HSE06@PBE run on ZrSSe [P3m1], sheet, 2 layers (remark: doubtful) finished: ionization potential = 6.29 eV
GGA-PBE run on SnGe (112̄0) [R3̄m], H-capped slab of thickness 6.6 Å finished: ionization potential = 4.71 eV
GGA-PBE run on chalcopyrite copper gallium diselenide (110), 8.0-Å-thick slab finished: ionization potential = 5.15 eV
PBE+D3(BJ) run on ZnMg₃O₄ (110) [P4/mmm], 6.3-Å-thick slab finished: ionization potential = 4.80 eV
r²SCAN run on palladium(II) fluoride (PdF₂) [Pa3̄], (001) surface, 10.5-Å-thick slab (remark: doubtful: the cells may differ in a second way, such as a distortion that only some of them made, so their differences needn't come from the stated change) finished: ionization potential = 6.76 eV
LDA run on SnGeSb₄Se₄Te₄ [Cm], freestanding sheet, 1-layer-thick film (remark: doubtful) finished: ionization potential = 5.14 eV
GGA-PBE run on orthorhombic tridymite (silica) [C222₁], (110) surface, 13.2-Å-thick slab finished: ionization potential = 6.54 eV [lab value: SiO2 (amorphous): ionisation energy 9.4 eV]
AM05 run on Sc₂YN₃ (110) [I4/mmm], 4.6-Å-thick slab finished: ionization potential = 2.63 eV
HSE06@PBE run on rhombohedral molybdenum diselenide, freestanding sheet, 4 ML (remark: doubtful: the step to a band edge, which was taken from another method's bands, may not hold here) finished: ionization potential = 5.21 eV
rSCAN run on C [Ia-3], (001) surface, 4.5 Å film, hydrogen-capped finished: ionization potential = 4.09 eV
rVV10 run on brucite H₂MgO₂, freestanding sheet, 2 ML finished: ionization potential = 4.64 eV
LDA run on Bi₂Sb₄Te₉, neutral vacancy on the tellurium sublattice (site 8 of 9) in a sheet, supercell of 30 atoms finished: ionization potential = 5.16 eV
GGA-PBE run on B3Al2As5 [C2], (100) surface, 4.1 Å film finished: ionization potential = 4.53 eV
WC run on aluminum antimonide (AlSb), (110) surface, 19.6-Å-thick slab finished: ionization potential = 4.86 eV [lab value: ionisation energy 5.22 eV (single crystal, (110) face, 2e+17 carriers per cm³, 300 K, p-type, photoemission threshold)]
r2SCAN+D3(BJ) run on BCT-zinc oxide (110), 17.6-Å-thick slab finished: ionization potential = 6.06 eV [lab value: ZnO (P63mc): ionisation energy 7.47 eV (valence band maximum relative to vacuum)]
HSE run on SnPbSSe (112̄0) [R3m], 8.5-Å-thick slab finished: ionization potential = 4.88 eV
GGA-PBEsol run on Mo₂WS₄TeSe, freestanding sheet (remark: doubtful) finished: ionization potential = 5.30 eV
LDA run on MoSSe [P-3m1], sheet, 1 layer (remark: doubtful) finished: ionization potential = 6.25 eV
GGA-PBE run on Ga₂InP₃ (110) [Cmc2₁], 3.9-Å-thick slab finished: ionization potential = 5.64 eV
HSE06@PBE run on Mg2ZnO3 [Immm], (001) surface, 18.1 Å film finished: ionization potential = 5.80 eV
LDA run on wurtzite cadmium telluride (101̄0) [P6₃mc], 16.2-Å-thick slab finished: ionization potential = 5.52 eV [lab value: CdTe (F-43m): ionisation energy 5.8 eV]
PBE0@PBE run on β-yttrium disilicate (110) [C2/m], 16.3-Å-thick slab finished: ionization potential = 8.03 eV
revPBE+D3(BJ) run on Bi₆Se₂STe₆, freestanding sheet finished: ionization potential = 5.30 eV
GGA-PBE run on Ga₄InP₃As₂ (112̄0) [R3m], 6.0-Å-thick slab finished: ionization potential = 5.23 eV
LAK run on MoWS₄ [Cm], freestanding sheet, 1-layer-thick film finished: ionization potential = 6.04 eV
SCAN run on trigonal tellurium (0001), 6.0-Å-thick slab finished: ionization potential = 5.80 eV [lab value: Te (P3121): ionisation energy 4.9 eV (sum of gap and electron affinity)]
GGA-PBEsol run on zinc-blende cadmium selenide (110), 11.0-Å-thick slab finished: ionization potential = 5.63 eV [lab value: CdSe (wurtzite, P63mc): ionisation energy 6.62 eV ((110) face, photothreshold)]
GGA-PBEsol run on Sn2GeSeTe2 [P3m1], (11-20) surface, 6.4 Å film finished: ionization potential = 4.53 eV
HSE run on In6SbAs2P3 [P31m], (10-10) surface, 19.5 Å film finished: ionization potential = 5.15 eV
PBE+D3(BJ) run on half-Heusler lithium zinc nitride (110), 10.3-Å-thick slab finished: ionization potential = 3.72 eV
PBE+D3(BJ) run on InBi₂SbS₂Te₄ [Pm], freestanding sheet, 2 ML (remark: doubtful) finished: ionization potential = 4.94 eV
MS2 run on GaAl4P5 [I-4], (100) surface, 17.3 Å film finished: ionization potential = 5.75 eV